* Si vacancy close to the SiO$_{2}$/strained Si$_{0.75}$Ge$_{0.25}$(110) interface (in-plane lattice constant of Si), in the Si$_{0.75}$Ge$_{0.25}$, 8.7 Å away from interface 1, site bonded to 3 germanium and 1 silicon atoms: HSE06 (remark: one site in one model; one charge is only metastable; this method missed its lab check) optical (vertical) defect level for charge -2 → -3, referenced to the valence band edge of Si$_{0.75}$Ge$_{0.25}$ 1.35 eV, E$_{rel}$ (q: -2 → -3, after the vertical transition) 0.15 eV, optical (vertical) defect level for charge -3 → -2, referenced to the valence band edge of Si$_{0.75}$Ge$_{0.25}$ 1.06 eV, E$_{rel}$ (q: -3 → -2, after the vertical transition) 0.14 eV, mass-weighted structural difference between the equilibrium geometries in charge states -2 and -3 3.5 amu^½ Å
* reaction Al(CH3)2(Cp)* → Al(CH$_{3}$)$_{2}$* + (Cp)* on Al/Co-terminated CoAl(110): rev-vdW-DF2 (remark: this method missed its lab check; an adsorbate's ring lies on the surface, and has nearly left its metal; a lower path, on which other bonds change too, may exist; further bonds break past the saddle) barrier height from the adsorbed reactant to the transition state 0.16 eV
* hydroxyl-terminated wurtzite ZnO(0001) with bridging OH at a surface density of 5.6 nm⁻², In atom (in C4H10In; bonded to 2 C, and to 2 O of the surface) of the adsorbed product of the step O-H* + InEt3 → O-InEt2* + C2H6, surface coverage 0.92 nm⁻²: r2SCAN ΔSCF on r2SCAN+rVV10 geometries (remark: its lab check passed, but had no case like this; the slab has an unscreened polarization field; the slab's own field lowers the top's lines by roughly 0.2 eV against the substrate's; its calibration, in a metal, may not carry over; the product may have lower forms) In 3d5/2 core-level binding energy (CLBE, from the surface's pre-adsorption vacuum level, aligned to one measured peak) 447.30 eV
* bare Pt(111), ordered monolayer of the thiol C10H5F17S (R-SH → RS* + ½ H2, R = 1H,1H,2H,2H-perfluorodecyl), 3.75 molecules per nm², 1 per cell: r2SCAN+rVV10 on rev-vdW-DF2 geometries (remark: not checked against measurements) grafting energy per molecule from the vapour onto the ungrafted surface (favourable when negative) -2.46 eV, bare-substrate work function 5.83 eV